formula & case & theory & Wiberg bond order (WBO) of the zinc–oxygen bond to the leaving group & Wiberg bond index of the forming Zn–F bond \\
\hline
second transition state in the aqueous cleavage of the Zn-O bond of Zn(OH)(H2O)2-OGa(OH)2(H2O) (a cluster model of an oxide of In, Ga, Zn or Sn, such as IGZO or ITO) by HF2⁻ & 3 further explicit waters, etchant at 1 mol/L, a path on which the metal first binds the new group; at this point: Zn-F forms & ωB97M-V/SMD//B3LYP-D4 & 0.14 & 0.04 \\